{"compound": "In0.1875Al0.8125N/AlN interface, coherently strained to (10−10)-oriented AlN", "method": "HSE06 with spin–orbit coupling", "remark": "this method failed a lab check: barrier for holes", "VBO (In0.1875Al0.8125N relative to AlN) [eV]": 0.421}
{"compound": "Al0.0625Ga0.9375N/In0.1875Al0.8125N interface, coherently strained to (0001)-oriented GaN", "method": "HSE06 with spin–orbit coupling", "remark": "this method failed a lab check: barrier for holes", "VBO (Al0.0625Ga0.9375N relative to In0.1875Al0.8125N) [eV]": 0.330}
{"compound": "Al0.4375Ga0.5625N/In0.1875Al0.8125N interface, coherently strained to (0001)-oriented GaN", "method": "HSE06 with spin–orbit coupling", "remark": "this method failed a lab check: barrier for holes", "VBO (Al0.4375Ga0.5625N relative to In0.1875Al0.8125N) [eV]": 0.121}
{"compound": "In0.3125Al0.6875N/GaN interface, coherently strained to (0001)-oriented GaN", "method": "HSE06 with spin–orbit coupling", "remark": "this method failed a lab check: barrier for holes", "VBO (In0.3125Al0.6875N relative to GaN) [eV]": -0.181}